PtPd4Ag3Au in Imm2 by EAM (force field) → excess enthalpy over a mechanical mixture of I4/mmm PtPd4Ag4 and I4/mmm PtPd4Au4 -5.195 meV/atom